DFT results

1. zinc-blende MgSe (F-43m), +1.6% biaxial strain in the (001) plane, other dimensions held: PET-OMat-S+D3(BJ) (machine-learned potential) total energy per atom referenced to zero strain 4.124 meV per atom, direction-averaged in-plane stress σip (positive for tension) 1.541 GPa
2. RbAgTl₂BrCl₃ (Pm): r2SCAN lowest optical phonon frequency at Γ (imaginary shown as negative) 22.41 cm-1, average high-frequency dielectric constant 3.506, polarization-averaged long-wavelength refractive index 1.872